First-principles data

Crystal, Space group, System, Functional, n(589 nm) with excitonic effects
Na2Al2Se3S, P1, -, HSE06+BSE, 2.367
PbHfO3, R3m, under biaxial strain of -1.5% in the (0001) plane, HSE06+BSE, 2.571
Sc2ZnGeO6, R3, -, HSE06+BSE, 2.066
CsRbY2O4, P-6m2, constrained to the CsRbLa2O4 lattice, HSE06+BSE, 2.100
RaF2, Fm-3m, -, HSE06+BSE, 1.606
AlB3N4, P-4m2, -, HSE06+BSE, 2.157
GeSiO4, Cmmm, under biaxial strain of -3% in the (001) plane, HSE06+BSE, 1.913
β-TeO3, -, uniaxial strain ε = -1.6% along [0001], G0W0+BSE, 2.063
K2ZrTeO6, Fm-3m, -, HSE06+BSE, 2.031
Be3ZnS2Se2, R3m, "-4.5% (0001) biaxial strain, out-of-plane dimension fixed", HSE06+BSE, 2.495
ZrGeO4, Cmmm, "under uniaxial strain of -2.25% in the [100] direction, other dimensions fixed", HSE06+BSE, 2.126
CaPbHf2O6, Imm2, -, HSE06+BSE, 2.404